Calculated properties

DFT-PBEsol predicts that Y3GaSe2 [Immm] (-1% biaxial strain in the (001) plane) (remark: without LO-TO splitting) has an ω_max(Γ) of 211 1/cm.
rMS-RPBEl gives Ge2LaMgRu2 [P4mm, No. 99] a cell volume per atom of 19.9 A^3/atom.
DFT-r2SCAN gives MgZnO2 [Cm] a highest zone-center phonon frequency of the computed cell of 561.4 1/cm.
DFT-PBEsol predicts that Mo5Zr [Cmmm, No. 65] has a cell volume per atom of 16.1 A^3/atom.
PBEsol+DMFT gives δ′-NTi2 (ε_biax = -3% in the (100) plane) a largest long-lived d-shell local moment in the paramagnetic state of 0.097 μB, a largest instantaneous d-shell moment m_inst of 1.568 μB and a QP mass enhancement of 1.189.
PBEsol+D3(BJ) gives BiCa2Cs2Sb [P4mm, No. 99] a theoretical minimum vertical band gap of 1.678 eV.
AM05 gives AgMgSc2 [Fm-3m, No. 225] a N(E) within ~0.2 eV of EF of 1.081 states/eV per atom and a mean magnitude of the group velocity on the Fermi surface of 2.729 10⁵ m/s.
DFT-PBEsol gives Be4MgS2Se3 [Imm2, No. 44] a cell volume per atom of 17.3 A^3/atom.
DFT (LDA) gives Ag2Pd [P-3m1, No. 164] a theoretical bandgap energy of 0.00 eV.
DFT-r2SCAN predicts that B2CoMn3 [Fmm2, No. 42] has a cell volume per atom of 9.2 A^3/atom.
DFT-PBEsol gives stannite-type CdCu2SiTe4 (ε_[100] = -3%, uniaxial) a cell volume per atom of 27.1 A^3/atom.
PBEsol+DMFT gives AlC4HfNb2 [Pmmm, No. 47] a largest long-lived d-shell local moment in the paramagnetic state of 0.000 μB, a largest instantaneous d-shell moment m_inst of 1.637 μB and a QP mass enhancement of 1.033.
DFT-HSE06 gives SrYAg2 [P4/mmm] (remark: doubtful: the average over energy may be far from the value at the Fermi level itself, and can even change the other way) a N(E) within ~0.2 eV of EF of 0.665 states/eV per atom.
HSE06+D3(BJ) gives BF4H3O [P-1, No. 2] (at p = 3 GPa) a theoretical minimum vertical band gap of 10.69 eV.
PET-OMat-S (machine-learned potential) gives CaGa3Mg [I-4m2, No. 119] a cell volume per atom of 21.3 A^3/atom.
DFT-PBEsol predicts that BiGa4P3 [R3m, No. 160] (remark: without LO-TO splitting) has an ω_max(Γ) of 355 1/cm.
DFT-HSE06 predicts that CuHfTi [P4/nmm, No. 129] has a N(E) within ~0.2 eV of EF of 0.379 states/eV per atom.
PET-MAD-S 1.6 (machine-learned potential) gives Pd3Pt6ScY2 [C2/m, No. 12] (ε_biax = +1.5% in the (010) plane) a softest optical mode frequency at q = 0 (negative if unstable) of 59.64 1/cm.
DFT-HSE06 gives Ru2CoAl3 [P4/mmm] a ΔHf of -0.71 eV per atom.
DFT-r2SCAN predicts that Sr3CaHg2Ge2 [P-4m2] has a cell volume per atom of 28.6 A^3/atom.
DFT-r2SCAN gives CdBe3S2Te2 [Pm] an electron effective mass of 0.25 m_0.
MACE-MPA-0 (machine-learned potential) predicts that CuIn2IrMg4 [P-6m2, No. 187] has a cell volume per atom of 19.8 A^3/atom.
DFT-r2SCAN gives ordered Mg0.5Hg0.5Te [Pmn2_1, No. 31] (at p = 1 GPa) a softest optical mode frequency at q = 0 (negative if unstable) of 18.61 1/cm.
DFT-HSE06 predicts that Sr4CdHgAs4 [Cm] (+1% biaxial strain in the (001) plane, other dimensions held) has a softest optical mode frequency at q = 0 (negative if unstable) of 45.92 1/cm.